Calculated properties

According to transition-state theory on optB88-vdW//r2SCAN+rVV10, the reaction Ru(cymene)(chd·H)* + H2 → RuH(cymene)(chd·H)* + H* (with that H on an atom that held the fragment) on O-Ru(cymene)(chd·H)*-decorated amorphous HfO<sub>2</sub> (6.7 OH per nm²), made by O-H* + Ru(cymene)(chd) → O-Ru(cymene)(chd·H)* (1.19 nm² supercell, gas pressure 10 Pa) (remark: not checked against measurements; a by-product's leaving isn't counted; a lower path may exist; a product has no bond to the surface, and might desorb; one patch of a glass that a learned potential made; other bonds change too; with estimated vibrations) has a log₁₀ of the net reaction rate per surface site (s⁻¹) at 150 °C, side reactions ignored of -13.1, a log₁₀ of the net reaction rate per surface site (s⁻¹) at 250 °C, side reactions ignored of -9.8, a log₁₀ of the net reaction rate per surface site (s⁻¹) at 350 °C, side reactions ignored of -7.6 and a log₁₀ of the net reaction rate per surface site (s⁻¹) at 450 °C, side reactions ignored of -7.1.